Computed values

We ran BEEF-vdW on BaCaCuLiO4 in Pmm2 (2 + 2 superlattice) and found that its harmonic mean of the directional hole effective masses is 1.150 mₑ.

When AsGa4P2Sb in I-4 is calculated with rSCAN, the harmonic mean of the directional hole effective masses is 0.207 mₑ.

When AuCsTe in Cmcm is calculated with DFT (LDA), the harmonic mean of the directional hole effective masses is 0.648 mₑ.

We ran DFT-r2SCAN on FeLi2Nb2Pb2Ru in P-4m2 (2 + 2 superlattice) and found that its harmonic mean of the directional hole effective masses is 0.801 mₑ.

When BaBiHMg in P4/nmm is calculated with SOGGA, the harmonic mean of the directional hole effective masses is 0.220 mₑ.

We ran mTASK on Au2Cs2SeTe in C2/m (2 + 2 superlattice) and found that its harmonic mean of the directional hole effective masses is 0.986 mₑ.

We ran WC on Na2S2Sr in P-3m1 and found that its harmonic mean of the directional hole effective masses is 0.820 mₑ.

We ran DFT-r2SCAN on CdS3Se3Zn5 in R3 (1 + 1 superlattice) and found that its harmonic mean of the directional hole effective masses is 0.371 mₑ.

We ran DFT-r2SCAN on CuLaSSrTe2 in Cmcm and found that its harmonic mean of the directional hole effective masses is 0.647 mₑ.

When CMgZn in P4/nmm (1 + 1 superlattice) is calculated with DFT (LDA), the harmonic mean of the directional hole effective masses is 0.286 mₑ and the median optical transition energy is 4.547 eV.

We ran DFT-r2SCAN on GeSi6Sn in I-4 (1 + 1 superlattice) and found that its harmonic mean of the directional hole effective masses is 0.190 mₑ.

When CdCsMgRbSb2 in Pm (2 + 2 superlattice) is calculated with EV93, the harmonic mean of the directional hole effective masses is 0.463 mₑ.